Simulation summary

We ran PBEsol on HSE06 geometries on the Be_Al–Sc_Al center in wurtzite aluminum nitride (P63mc, hexagonal) (charge +1, spin 1, about C1 symmetry, nucleus: Al with 4 N at 1.85 to 1.94 Å, 3.81 Å from the atom with the most spin) (remark: not a gapped ground state in this method) and found that its ²⁷Al quadrupolar coupling constant is 6.15 MHz and its atomic spin population (Voronoi partitioning) is 0.001 electrons.
When the N_O–Cu_i center in alpha-aluminium oxide (R-3c, rhombohedral) (charge +1, spin 1/2, about C1 symmetry, nucleus: Al with 5 O at 1.87 to 1.98 Å and 1 N at 1.99 Å, 3.6 Å from the atom with the most spin) is calculated with DD-PBE0 on HSE06 geometries, the ²⁷Al quadrupolar coupling constant is -4.82 MHz and the atomic spin population (Voronoi partitioning) is 0.008 electrons.